Calculations on a substrate-free ZrO2 film 5 cation layers thick, cut parallel to the (110) plane of the cubic Fm-3m crystal (clean slab with symmetry constraints) with r²SCAN+rVV10 (remark: not checked against measurements; keeps its phase only while its symmetry is held) yield a mean bond length in cation layer 1 (counted from the surface, mean of both faces) of 2.122 Å, a mean bond length in cation layer 2 (counted from the surface, mean of both faces) of 2.200 Å and a mean bond length in cation layer 3 (counted from the surface, mean of both faces) of 2.200 Å.

With r²SCAN+rVV10, we obtain for a slab model of the orthorhombic Pca21 Hf0.5Zr0.5O2 (100) surface (free-standing, 6 cation layers) (polar c axis, layer-by-layer Hf/Zr ordering, 1 adsorbed H2O per face per 26 Å² surface unit cell) (remark: not checked against measurements) a mean bond length in cation layer 1 (counted from the polarization's positive face) of 2.112 Å, a mean bond length in cation layer 2 (counted from the polarization's positive face) of 2.133 Å, a mean bond length in cation layer 3 (counted from the polarization's positive face) of 2.137 Å, a mean bond length in cation layer 4 (counted from the polarization's positive face) of 2.137 Å, a mean bond length in cation layer 5 (counted from the polarization's positive face) of 2.132 Å and a mean bond length in cation layer 6 (counted from the polarization's positive face) of 2.108 Å.